Simulation summary

When amorphous SiO2-Al2O3-P2O5 (molar ratio 90.1:5.5:4.4) is calculated with r2SCAN+rVV10 (remark: a learned potential made the glass; this method failed its lab check; its conductivities tend to be low), the kAF (T = 300 K) is 0.942 W/mK and the α(300 K) is 0.556 mm²/s.